formula & case & theory & remark & initial-state Ga 1s binding-energy shift (relative to its element's mean in the defect-free film) [eV] & initial-state Ga 1s binding-energy shift (relative to the same atom without the defect) [eV] \\
\hline
amorphous indium gallium oxide with an atomic In:Ga ratio of 1:5 & Ga atom (with a share of the trapped electrons; neighbours O at 1.92, 1.92 and 1.97 Å; nearest metal Ga at 2.50 Å; 1.87 Å from the defect) at an O vacancy (charge 0; the missing O was bonded to 4 Ga; nearest metals Ga at 1.9 Å, Ga at 1.9 Å, Ga at 2.4 Å, Ga at 2.8 Å and Ga at 3.1 Å) & r2SCAN & not checked against measurements; a learned potential made the glass; includes a lasting rearrangement of the glass; with the core hole its sign may differ & -0.10 & -0.16 \\
amorphous In-Ga-Zn oxide (In:Ga:Zn = 2:3:1) & Ga atom (bonded to 4 O; 3.47 Å from the defect) at an O vacancy (charge 0; the missing O was bonded to 3 In; nearest metals In at 1.8 Å, In at 2.0 Å, In at 2.5 Å, Zn at 3.4 Å and Ga at 3.5 Å) & r2SCAN & not checked against measurements; a learned potential made the glass; with the core hole its sign may differ & -0.04 & 0.07 \\
amorphous Ga2O3 & Ga atom (bonded to 4 O; 2.76 Å from the defect) at an O vacancy (charge 0; the missing O was bonded to 3 Ga; nearest metals Ga at 1.4 Å, Ga at 1.8 Å, Ga at 2.2 Å, Ga at 2.8 Å and Ga at 3.0 Å) & r2SCAN & not checked against measurements; a learned potential made the glass; with the core hole its sign may differ & 0.37 & 0.15 \\
amorphous gallium zinc oxide with an atomic Ga:Zn ratio of 1:1 & Ga atom (bonded to 4 O; 3.31 Å from the defect) at an O vacancy holding one H (charge -1; as H on metal; the missing O was bonded to 2 Ga and 1 Zn; nearest metals Ga at 1.2 Å, Ga at 1.7 Å, Zn at 2.7 Å, Ga at 3.5 Å and Zn at 3.6 Å) & r2SCAN & not checked against measurements; a learned potential made the glass; metals trap two of the electrons; without the cell's charged background, about 0.2 eV higher per unit of positive charge; with the core hole its sign may differ & -0.16 & -0.06 \\
amorphous indium gallium oxide with an atomic In:Ga ratio of 1:2 & Ga atom (neighbours O at 1.80, 1.81, 1.83 and 1.93 Å; nearest metal Ga at 2.82 Å; 2.68 Å from the defect) at an O vacancy (charge +2; the missing O was bonded to 2 Ga; nearest metals Ga at 1.9 Å, Ga at 2.7 Å, Ga at 2.8 Å, In at 2.8 Å and Ga at 3.1 Å) & r2SCAN & not checked against measurements; a learned potential made the glass; without the cell's charged background, about 0.2 eV higher per unit of positive charge; with the core hole its sign may differ & 0.01 & 0.30 \\
amorphous gallium zinc oxide with an atomic Ga:Zn ratio of 5:1 & Ga atom (bonded to 4 O; to 5 O without the defect; 3.91 Å from the defect) at an O vacancy holding one H (charge -1; as H on metal; the missing O was bonded to 3 Ga; nearest metals Ga at 1.8 Å, Ga at 1.8 Å, Ga at 1.9 Å, Zn at 3.6 Å and Ga at 3.6 Å) & r2SCAN & not checked against measurements; a learned potential made the glass; metals trap two of the electrons; without the cell's charged background, about 0.2 eV higher per unit of positive charge; with the core hole its sign may differ & -0.02 & -0.04 \\
amorphous Ga-Zn oxide (Ga:Zn = 1:2) & Ga atom (with a share of the trapped electrons; neighbours O at 1.88, 2.06, 2.07 and 2.12 Å; nearest metal Zn at 2.47 Å; 1.58 Å from the defect) at an O vacancy (charge 0; the missing O was bonded to 1 Ga and 2 Zn; nearest metals Zn at 1.3 Å, Ga at 1.6 Å, Zn at 2.2 Å, Zn at 3.4 Å and Ga at 3.4 Å) & r2SCAN & not checked against measurements; a learned potential made the glass; with the core hole its sign may differ & 0.25 & 0.42 \\
amorphous gallium zinc oxide with an atomic Ga:Zn ratio of 2:1 & Ga atom (bonded to 4 O; 3.50 Å from the defect) at interstitial H (charge +1; as a hydroxyl; nearest metals Ga at 2.4 Å, Ga at 2.5 Å, Zn at 2.5 Å, Ga at 2.6 Å and Ga at 3.4 Å) & r2SCAN & not checked against measurements; a learned potential made the glass; includes a lasting rearrangement of the glass; without the cell's charged background, about 0.2 eV higher per unit of positive charge; with the core hole its sign may differ & 0.13 & 0.06 \\
amorphous 1:4:1 indium-gallium-zinc oxide & Ga atom (bonded to 4 O; 3.40 Å from the defect) at an O vacancy holding one H (charge -1; as H on metal; the missing O was bonded to 2 Ga and 1 Zn; nearest metals Ga at 1.5 Å, Ga at 1.5 Å, Zn at 2.1 Å, Zn at 3.5 Å and Zn at 3.6 Å) & r2SCAN & not checked against measurements; a learned potential made the glass; metals trap two of the electrons, and in HSE06 such forms are almost never as stable as charge +1; without the cell's charged background, about 0.2 eV higher per unit of positive charge; with the core hole its sign may differ & -0.25 & 0.04 \\